DFT results

* W3V2CrO17 (P1): r2SCAN+rVV10 ρ_calc 5.54 g/cm^3, cohesive energy 6.04 eV atom⁻¹